Calculations on gaseous Si(NH2)3 (name: triamidosilicon) with binary-encounter-Bethe (BEB) theory on G0W0 levels//ωB97X-D3(BJ) (remark: not checked against measurements) yield a peak position of the electron-impact ionization cross section of 71 eV.

Calculations on Ca- and Nb-codoped o-ZrO2 (Pca2₁), Ca at 3.12% and Nb at 6.25% of the cation sublattice (stress-free, one quasi-random Zr29Nb2CaO64 cell, lowest unconstrained path found for polarization reversal in 32 formula units) with DFT (LDA) (remark: not checked against measurements) yield a ferroelectric switching barrier of 28.2 meV per formula unit.

With r²SCAN on HSE06 geometries, we obtain for a nearest-neighbor Si_Al–Ca_Al pair in w-AlN (charge +1, spin 1/2, about C1 symmetry, nucleus: Al with 4 N at 1.86 to 1.90 Å, 1.9 Å from the atom with the most spin, the higher in isotropic coupling's size of 2 such) a ²⁷Al C_Q of 5.49 MHz and a Voronoi spin population of the atom of -0.006 electrons.

With optB88-vdW//rev-vdW-DF2, we obtain for the reaction SiH3N(CH3)2* → N(CH3)2* + SiH3* on Si-terminated IrSi(011) (axes b < a < c) precovered with 5.1 F per nm² (1.57 nm² cell) (remark: the same calculation in rev-vdW-DF2 missed its lab check on clean surfaces' barriers; the surface itself rearranges; only an estimate, as no saddle converged; the clean surface's value is doubtful) a TS energy shift, covered minus clean surface, gas-referenced of 0.85 eV.

Calculations on an extra B atom in amorphous W4N (relaxed from the largest voids, mean over sites) with DFT-r2SCAN (remark: not checked against measurements; a learned potential made the glass) yield an insertion energy relative to bulk B of -0.01 eV.

Calculations on the point defect K_Pb in galena (PbS) (in the growth that favours it most, with chemical potentials relative to the elements of -1.98 eV for K and -1.04 eV for Pb) with r²SCAN+rVV10 with HSE06 band edges (remark: not checked against measurements) yield a ΔE_f(q = -1) with the Fermi energy at the VBM of -0.08 eV and a ΔH_f (E_F = E_VBM + E_g/2) of -0.48 eV.

With LAK ΔSCF on r²SCAN geometries, we obtain for the O atom (of those within 4 Å) whose 1s level changes most at an O vacancy (charge +2) in am-InGaZnO4 (remark: not checked against measurements; a learned potential made the glass; some sites include a lasting rearrangement of the glass) a 1-standard-deviation spread of the O 1s XPS chemical shift over 71 sites of 0.39 eV.

Calculations on the C_Si defect near the polar-face SiO2/4H-SiC interface (1.3 Å into the amorphous SiO2 from interface 2, the C face, (000-1), of 4H-SiC against SiO2, at a site bonded to 4 O) with DFT-r2SCAN (remark: one site in one model; a metastable level in HSE06; involves a charge that breaks a bond of the interface's own; the same calculation in HSE06 missed its lab check) yield a Fermi level above the 4H-SiC VBM at which charge states 0 and -1 have equal formation energy of 1.90 eV.

With ωB97M-V//ωB97X-D3(BJ), we obtain for the gas-phase protolysis TaH3Cp2 + CH3OH → TaH3(CH3O)Cp + CpH (remark: this method missed its lab check on activation energies) an activation enthalpy at 298 K relative to the separated reactants on the singlet surface of 138.8 kJ/mol.

Calculations on an O atom (bonded to 1 In, 1 Ga and 2 Zn; 3.52 Å from the defect) at interstitial H (charge -1; as a hydroxyl; nearest metals In at 2.7 Å, Zn at 2.7 Å, Ga at 2.8 Å, Zn at 2.8 Å and Zn at 3.3 Å) in amorphous 5:1:6 indium-gallium-zinc oxide with HSE06 on r²SCAN geometries (remark: such values missed their lab check; a learned potential made the glass; it may ionize in a larger cell; metals trap two of the electrons, and in HSE06 such forms are almost never as stable as charge +1) yield a nuclear quadrupole coupling constant C_Q of ¹⁷O of -2.17 MHz.

Calculations on the (210) surface of ZrC in Fm-3m (15.8 Å slab, with a stepped cut in a cell of 4.71 × 10.54 Å, for the C atom 0.90 Å below the outermost atom) with DFT-r2SCAN yield a Bader charge of -1.93 e and a shortest C-Zr interatomic distance of 2.177 angstrom.

Calculations on a Ga atom (bonded to 4 O; 3.00 Å from the defect) at interstitial H (charge +1; as a hydroxyl; nearest metals Zn at 2.4 Å, Zn at 2.4 Å, In at 2.7 Å, In at 2.9 Å and Ga at 3.0 Å) in amorphous 3:1:1 indium-gallium-zinc oxide with DFT-r2SCAN (remark: not checked against measurements; a learned potential made the glass; without the cell's charged background, about 0.2 eV higher per unit of positive charge; with the core hole its sign may differ) yield an initial-state Ga 1s core-level binding energy shift relative to the Ga average in the defect-free film of 0.37 eV and an initial-state Ga 1s core-level shift (CLS) from the same atom's binding energy in the pristine structure of 0.01 eV.